Computed values

Crystal  Theory  Reactant Nb-S distance to the leaving group [angstrom]  Wiberg-Mayer bond order to the leaving group (total)  Relaxed bond stiffness (inverse compliance) of the bond being cleaved [N/m]  Bader charge of the leaving ligand in the reactant [e]  De to unrelaxed fragments [kJ/mol]
gas-phase reaction NbCl4(SH) → NbCl4 + SH  PBE0-D3(BJ)  2.367  1.12  208  -0.34  292